## AlN, sodium interstitial (Na<sub>i</sub>), defect charge of +1
hybrid DFT (HSE06) results
Na–Al distance (4th to 6th nearest Al atoms): 2.50 angstrom
radial spring constant between sodium and the 4th to 6th closest aluminum atoms: 4.3 eV/Å²